DFT results

Compound & Space group & Case & Theory & Surface energy [J/m²] \\
\hline
InY$_3$CN & P6$_3$mc, hexagonal & (10$\bar{1}$1) surface & DFT (r2SCAN) & 1.2 \\